DFT results

Crystal  Space group  Theory  Result
NiCuP  F-43m  r2SCAN  real part ε_1 of the complex permittivity for 633 nm light -3.6; ε″(633 nm) 4.7
Au2Ni3Sr  P6/mmm, hexagonal  HSE06  theoretical band gap 0.00 eV
Cl6I2K3Ta  C2/m, monoclinic  r2SCAN+rVV10  mean K Bader volume 23.3 Å^3; mean Ta Bader volume 10.7 Å^3; mean I Bader volume 60.9 Å^3; mean Cl Bader volume 31.6 Å^3
Y3Cu2In3  P-62m  r2SCAN  absorption cross section per particle volume (C_abs/V) for a small sphere immersed in water, 400 to 700 nm 19 μm²/μm³; absorption cross section per particle volume (C_abs/V) for a small sphere immersed in water, 700 to 1350 nm 4.8 μm²/μm³
BaCaV2O7  Pnma  r2SCAN  mean Ba Bader volume 24.2 Å^3; mean Ca Bader volume 12.4 Å^3; mean V Bader volume 7.5 Å^3; mean O Bader volume 16.4 Å^3
CaCoGe2Ir  I-4m2, tetragonal  r2SCAN  net spin moment 0.00 Bohr magnetons per atom
Cu2PdZn5  I4/mmm, tetragonal  r2SCAN  imaginary part of the interband dielectric function at 0.5 eV 92; imaginary part of the interband dielectric function at 0.75 eV 35; imaginary part of the interband dielectric function at 1 eV 17; imaginary part of the interband dielectric function at 1.25 eV 10; imaginary part of the interband dielectric function at 1.5 eV 7.3; imaginary part of the interband dielectric function at 2 eV 7.1
GaAl5  P-3m1  r2SCAN  Ga 4s orbital occupancy per atom 1.2; occupied Ga 4s band center relative to the Fermi level -5.67 eV; Ga 4p orbital occupancy per atom 2.0; occupied Ga 4p band center relative to the Fermi level -4.67 eV; Al 3p orbital occupancy per atom 2.0; occupied Al 3p band center relative to the Fermi level -4.60 eV